Simulation summary

We ran SOGGA on cubic Ir7Zn in Fm-3m, #225 and found that its average volume per atom is 13.9 A^3/atom.